Computed values

polar Pca2₁ orthorhombic Hf0.5Zr0.5O2, (111) film at -1% biaxial strain, one quasi-random Hf16Zr16O64 cell, uniform polarization reversal with oxygen crossing the cation planes, through Pbcm; r2SCAN+rVV10 (remark: this method missed its lab check; real films switch at far lower fields); intrinsic coercive field from the maximum slope of the switching path, forward: 15.3 MV/cm; backward intrinsic coercive field (maximum-slope estimate from the switching path): 15.4 MV/cm
H-passivated Si(110), reaction H* + H* → H2(g) (recombinative desorption) at two top atoms that surface each other across a trough (Ge-H and Ge-H), 1.25 nm² cell; r2SCAN+rVV10 (remark: this method missed its lab check on barriers); E_act: 1.84 eV; Ea,rev (from adsorbed products): 0.12 eV
amorphous InGaZnO4, Ga atom (bonded to 4 O; 3.84 Å from the defect) at an O vacancy holding one H (charge +1; as H on metal; the missing O was bonded to 1 Ga and 2 Zn; nearest metals Zn at 1.8 Å, Zn at 2.6 Å, Ga at 3.5 Å, Zn at 3.6 Å and Zn at 3.6 Å); r²SCAN (remark: not checked against measurements; a learned potential made the glass; includes a lasting rearrangement of the glass; without the cell's charged background, about 0.2 eV higher per unit of positive charge; with the core hole its sign may differ); initial-state gallium 1s core-electron binding energy minus its mean value in the film without defects: -0.23 eV; Ga 1s BE shift (initial state only, same atom, defective minus pristine): -0.20 eV
one excess Tl atom in organosilicate low-k dielectric (SiCOH) with 1/4 of bridges as CH2, charge +3, Fermi level at mid-gap, mean over cells' lowest sites; PBEsol on r2SCAN geometries (remark: not checked against measurements; the glass is a bond-switching model); insertion energy relative to bulk Tl: 6.26 eV; formation energy with μ_Tl set to the energy of an isolated Tl atom: 3.88 eV